According to LAK on r2SCAN geometries, an O atom (bonded to 1 In and 3 Zn; 3.63 Å from the defect) at interstitial H (charge -1; as a hydroxyl; nearest metals Zn at 2.6 Å, In at 2.6 Å, Zn at 3.0 Å, In at 3.0 Å and In at 3.2 Å) in amorphous In-Ga-Zn oxide (In:Ga:Zn = 5:1:3) (remark: such values missed their lab check; a learned potential made the glass; it may ionize in a larger cell; metals trap two of the electrons, and in HSE06 such forms are almost never as stable as charge +1; includes a lasting rearrangement of the glass) has a ¹⁷O quadrupole coupling constant (C_Q) of -2.44 MHz.